compound, space group, functional, crystallographic density Dx [g/cc], energy relative to competing phases [meV/atom], atomisation energy per atom [eV/atom]
SbOCl, P21/c, r²SCAN, 4.48, 27, 3.49